Calculated properties

At the DFT (r2SCAN) level, Mo3Ni2O8 [P63mc] shows a B0 of 191 GPa, a shear modulus G of 55 GPa and an elastic modulus of 149 GPa. According to r2SCAN+U, MnNiDy2O6 [P21/c] has a crystal density of 8.22 g cm⁻³ and a formation energy with respect to competing phases of -43 meV/atom.